Simulation summary

r2SCAN meta-GGA predicts that FeNiAs in Pm has a shear elastic modulus of 52.4 GPa, a Young's modulus (Y) of 140 GPa, a Poisson's coefficient ν of 0.33, a theoretical density of 8.16 g/cm3, a bulk modulus B of 140 GPa and a universal anisotropy index A^U of 0.15.

r2SCAN meta-GGA predicts that Ba2AgAu3Ge4 in P-4m2 has a shear elastic modulus of 32.1 GPa, a Young's modulus (Y) of 83.9 GPa, a Poisson's coefficient ν of 0.31, a theoretical density of 9.21 g/cm3, a bulk modulus B of 72.6 GPa and a universal anisotropy index A^U of 0.27.

In the lab, Ba2YCu3O6 (P4/mmm) shows a density of 6.19 g/cm³ (tetragonal oxygen-defect perovskite, single crystal, X-ray density from cell, single-crystal X-ray diffraction) and a bulk modulus of 125 GPa (tetragonal, high-pressure X-ray diffraction). r2SCAN meta-GGA predicts that tetragonal Ba2YCu3O6 has a shear elastic modulus of 47.6 GPa, a Young's modulus (Y) of 124 GPa, a Poisson's coefficient ν of 0.30, a theoretical density of 6.13 g/cm3, a bulk modulus B of 96.6 GPa and a universal anisotropy index A^U of 1.6.

r2SCAN meta-GGA gives BaPt5Si2 in Immm a shear elastic modulus of 59.2 GPa, a Young's modulus (Y) of 155 GPa, a Poisson's coefficient ν of 0.31, a theoretical density of 13.7 g/cm3, a bulk modulus B of 129 GPa and a universal anisotropy index A^U of 0.57.

r2SCAN+rVV10 predicts that CdBiSb in P1 has a shear elastic modulus of 15.6 GPa, a Young's modulus (Y) of 42.8 GPa, a Poisson's coefficient ν of 0.37, a theoretical density of 8.82 g/cm3, a bulk modulus B of 56.7 GPa and a universal anisotropy index A^U of 2.4.

r2SCAN meta-GGA predicts that La2Ni3PdGa2 in P3m1 has a shear elastic modulus of 32.2 GPa, a Young's modulus (Y) of 86.4 GPa, a Poisson's coefficient ν of 0.34, a theoretical density of 7.69 g/cm3, a bulk modulus B of 88.0 GPa and a universal anisotropy index A^U of 0.62.

r2SCAN meta-GGA gives PrFe4As12 in Im-3 a shear elastic modulus of 95.1 GPa, a Young's modulus (Y) of 227 GPa, a Poisson's coefficient ν of 0.19, a theoretical density of 7.33 g/cm3, a bulk modulus B of 123 GPa and a universal anisotropy index A^U of 0.11.

r2SCAN meta-GGA gives SrCa2(TeO3)3 in P21 a shear elastic modulus of 18.2 GPa, a Young's modulus (Y) of 45.3 GPa, a Poisson's coefficient ν of 0.24, a theoretical density of 4.33 g/cm3, a bulk modulus B of 25.3 GPa and a universal anisotropy index A^U of 1.3.

r2SCAN+rVV10 gives La3YAs4 in Cmmm a shear elastic modulus of 47.2 GPa, a Young's modulus (Y) of 117 GPa, a Poisson's coefficient ν of 0.24, a theoretical density of 5.93 g/cm3, a bulk modulus B of 74.1 GPa and a universal anisotropy index A^U of 0.71.

r2SCAN+U gives MgTi2Si4O12 in P1 a shear elastic modulus of 61.9 GPa, a Young's modulus (Y) of 160 GPa, a Poisson's coefficient ν of 0.29, a theoretical density of 3.28 g/cm3, a bulk modulus B of 126 GPa and a universal anisotropy index A^U of 0.61.

r2SCAN meta-GGA gives MgSiAsP in Cc a shear elastic modulus of 34.8 GPa, a Young's modulus (Y) of 90.0 GPa, a Poisson's coefficient ν of 0.29, a theoretical density of 2.98 g/cm3, a bulk modulus B of 71.3 GPa and a universal anisotropy index A^U of 1.2.

r2SCAN meta-GGA gives ScZnGaSn in Pmmm a shear elastic modulus of 34.0 GPa, a Young's modulus (Y) of 89.0 GPa, a Poisson's coefficient ν of 0.31, a theoretical density of 6.62 g/cm3, a bulk modulus B of 77.1 GPa and a universal anisotropy index A^U of 0.21.